Simulation summary

compound, system, method, P–F distance (center to ligand) [angstrom], F–P–F angle [°]
gaseous PF4⁺, "singlet, cation of: phosphorus tetrafluoride", ωB97X-D3(BJ), 1.486, 109